Computed values

transition-state theory on HSE06-D3(BJ)//r2SCAN+rVV10 run on a-HfO2 (6.7 OH/nm²), (cyclopentadienyl)tris(dimethylamido)hafnium adsorbed on a full inhibitor layer of benzenethiol (bound by PhSH + OH* → C6H5S* + H2O; 4.2 per nm²), less one molecule per cell,, A = 1.19 nm², P = 10 Pa (remark: not checked against measurements; one patch of a glass that a learned potential made; with estimated vibrations) finished: log10 of the equilibrium fractional coverage of the molecular (non-dissociated) precursor state at 250 °C, ignoring its reactions = -6.8
B2GP-PLYP-D3(BJ)//ωB97X-D3(BJ) run on gaseous IrI(CO)⁺, doublet, cation of: carbonyliodoiridium finished: electronic energy of the S = 3/2 state relative to the S = 1/2 state = 0.71 eV